First-principles data

- amorphous Al46Ba38Hf16 oxide: r2SCAN+rVV10 (remark: a learned potential made the glass; this method failed its lab check; its conductivities tend to be low) κAF at 600 K 0.658 W m⁻¹ K⁻¹
- amorphous In–Ge–Se (19 at.% In, 13 at.% Ge and 68 at.% Se): r2SCAN+rVV10 (remark: a learned potential made the glass; this method failed its lab check; its conductivities tend to be low) κAF at 600 K 0.164 W m⁻¹ K⁻¹
- amorphous Hf90Ge5Te5 oxide: r2SCAN+rVV10 (remark: a learned potential made the glass; this method failed its lab check; its conductivities tend to be low) κAF at 100 K 0.395 W m⁻¹ K⁻¹, κAF at 150 K 0.547 W m⁻¹ K⁻¹, κAF at 200 K 0.664 W m⁻¹ K⁻¹, κAF at 250 K 0.751 W m⁻¹ K⁻¹, κAF at 400 K 0.892 W m⁻¹ K⁻¹, κAF at 500 K 0.936 W m⁻¹ K⁻¹
- amorphous Sn0.38Zn0.34Ga0.28Ox: r2SCAN+rVV10 (remark: a learned potential made the glass; this method failed its lab check; its conductivities tend to be low) κAF at 100 K 0.462 W m⁻¹ K⁻¹, κAF at 150 K 0.612 W m⁻¹ K⁻¹, κAF at 200 K 0.712 W m⁻¹ K⁻¹, κAF at 250 K 0.782 W m⁻¹ K⁻¹, κAF at 400 K 0.889 W m⁻¹ K⁻¹, κAF at 500 K 0.922 W m⁻¹ K⁻¹
- amorphous Ge–Sb–Te–S (35 at.% Ge, 21 at.% Sb, 13 at.% Te and 31 at.% S): r2SCAN+rVV10 (remark: a learned potential made the glass; this method failed its lab check; its conductivities tend to be low) κAF at 100 K 0.159 W m⁻¹ K⁻¹, κAF at 150 K 0.169 W m⁻¹ K⁻¹, κAF at 200 K 0.174 W m⁻¹ K⁻¹, κAF at 250 K 0.176 W m⁻¹ K⁻¹, κAF at 400 K 0.179 W m⁻¹ K⁻¹, κAF at 500 K 0.179 W m⁻¹ K⁻¹
- amorphous Ge–Sb–Te (6 at.% Ge, 37 at.% Sb and 57 at.% Te): r2SCAN+rVV10 (remark: a learned potential made the glass; this method failed its lab check; its conductivities tend to be low) κAF at 600 K 0.160 W m⁻¹ K⁻¹
- amorphous As–Se (41 at.% As and 59 at.% Se): r2SCAN+rVV10 (remark: a learned potential made the glass; this method failed its lab check; its conductivities tend to be low) κAF at 100 K 0.140 W m⁻¹ K⁻¹, κAF at 150 K 0.150 W m⁻¹ K⁻¹, κAF at 200 K 0.154 W m⁻¹ K⁻¹, κAF at 250 K 0.156 W m⁻¹ K⁻¹, κAF at 400 K 0.159 W m⁻¹ K⁻¹, κAF at 500 K 0.160 W m⁻¹ K⁻¹
- amorphous Zr-Hf-O (cation ratio Zr:Hf = 63:37): r2SCAN+rVV10 (remark: a learned potential made the glass; this method failed its lab check; its conductivities tend to be low) κAF at 600 K 1.12 W m⁻¹ K⁻¹
- amorphous Al-Si-O-N (cation ratio Al:Si = 54:46, N/(N+O) = 0.49): r2SCAN+rVV10 (remark: a learned potential made the glass; this method failed its lab check; its conductivities tend to be low) κAF at 100 K 0.502 W m⁻¹ K⁻¹, κAF at 150 K 0.794 W m⁻¹ K⁻¹, κAF at 200 K 1.02 W m⁻¹ K⁻¹, κAF at 250 K 1.18 W m⁻¹ K⁻¹, κAF at 400 K 1.46 W m⁻¹ K⁻¹, κAF at 500 K 1.56 W m⁻¹ K⁻¹
- amorphous Ti0.64Hf0.14Nb0.13Si0.09Ox: r2SCAN+rVV10 (remark: a learned potential made the glass; this method failed its lab check; its conductivities tend to be low) κAF at 100 K 0.444 W m⁻¹ K⁻¹, κAF at 150 K 0.649 W m⁻¹ K⁻¹, κAF at 200 K 0.801 W m⁻¹ K⁻¹, κAF at 250 K 0.912 W m⁻¹ K⁻¹, κAF at 400 K 1.10 W m⁻¹ K⁻¹, κAF at 500 K 1.16 W m⁻¹ K⁻¹
- amorphous In59Ga22Al19 oxide: r2SCAN+rVV10 (remark: a learned potential made the glass; this method failed its lab check; its conductivities tend to be low) κAF at 100 K 0.420 W m⁻¹ K⁻¹, κAF at 150 K 0.552 W m⁻¹ K⁻¹, κAF at 200 K 0.643 W m⁻¹ K⁻¹, κAF at 250 K 0.707 W m⁻¹ K⁻¹, κAF at 400 K 0.807 W m⁻¹ K⁻¹, κAF at 500 K 0.837 W m⁻¹ K⁻¹
- amorphous La-Zr-O-N (cation ratio La:Zr = 50:50, N/(N+O) = 0.25): r2SCAN+rVV10 (remark: a learned potential made the glass; this method failed its lab check; its conductivities tend to be low) κAF at 600 K 0.875 W m⁻¹ K⁻¹